Computed values

crystal  space group  case  method  valence band maximum below the vacuum level [eV]
CsKPdH4  I-4m2  (100) surface, 15.2 Å film  SCAN+rVV10  4.52